Calculated properties

## Pt9AuSn2 in P4/mmm
DFT-r2SCAN results
remark: without LO-TO splitting
top optical phonon: 177 cm-1

## rhombohedral Al2SiSe in R-3m
DFT-PBEsol results
remark: without LO-TO splitting
top optical phonon: 311 cm-1

## rhombohedral HgNdPO in R-3m
MACE-MPA-0 (machine-learned potential) results
remark: without LO-TO splitting
top optical phonon: 423 cm-1

## tetragonal CuPt2Co in P4/mmm
EAM (force field) results
remark: without LO-TO splitting
top optical phonon: 245 cm-1

## rhombohedral Be4Mg3S3Te4 in R3m
PET-OMat-S (machine-learned potential) results
remark: without LO-TO splitting
top optical phonon: 599 cm-1

## tetragonal In2Rh4HfSi in P4/mmm
MACE-MPA-0 (machine-learned potential) results
remark: without LO-TO splitting
top optical phonon: 231 cm-1

## CrFeB4 in P6/mmm
DFT-PBEsol results
remark: without LO-TO splitting
top optical phonon: 917 cm-1

## trigonal ordered Cd0.5Zn0.5Se in P3m1, -3.6% biaxial strain in the (0001) plane
PBEsol+D3 results
remark: without LO-TO splitting
top optical phonon: 237 cm-1

## triclinic C17Fe5PdO16 in P-1
rVV10 results
remark: without LO-TO splitting
top optical phonon: 2054 cm-1

## CaNb2S6 in C2/m
DFT-PBEsol results
remark: without LO-TO splitting
top optical phonon: 438 cm-1

## orthorhombic C3H20N4S10 in Fmm2, at 1.5 GPa
rVV10 results
remark: without LO-TO splitting
top optical phonon: 3067 cm-1

## hexagonal Ni7W in P-6m2
DFT-r2SCAN results
remark: without LO-TO splitting
top optical phonon: 299 cm-1